First-principles data

r²SCAN on r²SCAN+rVV10 geometries run on a-HfO2 functionalized with OH at 6.7 groups/nm², O atom (bonded to C and Hf; accepting an H bond from O) of intact adsorbed Hf(OMe)4, surface coverage 0.84 nm⁻² (remark: one small patch, and a learned potential made the glass) finished: O Bader charge (ground state) = -1.24 e, Bader charge on core-ionised O, counting the hole's positive charge = -0.73 e, adsorbate Bader electron gain in the core-hole state (overstates charge transfer) = 0.24